Calculated properties

m-hafnium(IV) oxide, Sr-for-Hf substitution next to a Ta-for-Hf substitution, charge -2, spin 1/2, about C1 symmetry, nucleus: Hf with 7 O at 2.04 to 2.25 Å, 3.54 Å from the atom with the most spin; HSE06 (remark: hardly checked against measurements for such a metal; the isotropic part lacks core polarization); hafnium-177 hyperfine interaction tensor eigenvalue closest to zero 5.88 MHz; intermediate-magnitude principal value of the ¹⁷⁷Hf hyperfine tensor 6.46 MHz; largest-magnitude principal value of the ¹⁷⁷Hf hyperfine tensor 6.80 MHz